DFT results

We ran PBE on Mn3S4 (Fd-3m) (remark: not the ground state) and found that its ρ_calc is 3.749 g/cc, its mean NN distance is 2.379 Å, its a is 10.13 Å and its first-shell ⟨d⟩ at the Mn site is 2.420 Å.

When Pt2PdNiSi4 (Pm) is calculated with PBE, the cell volume per atom is 14.5 Å^3/atom.

We ran MACE-MPA-0 (machine-learned potential) on AgPd2Sn (Pmm2) and found that its cell volume per atom is 17.4 Å^3/atom.

We ran rev-vdW-DF2 on W2SeTe3 (P-3m1) and found that its formation energy from the elements is -0.15 eV atom⁻¹.